Crystal, System, Theory, Remark, "E_seg^FS, substitutional solute from bulk NiAl to the NiAl fracture surface (negative = bound) [eV]"
P substituting for Ni at the coincidence interface of NiAl(110) with N-terminated wurtzite AlN(000-1), "one solute atom per 0.93 nm², matched at 8:11 surface cells, rotated by 12.4°, AlN strained by 3.7% and -2.7%", r2SCAN, "not checked against measurements; an idealized interface, with no sites tried inside the AlN; the conductor would break within itself first", -3.11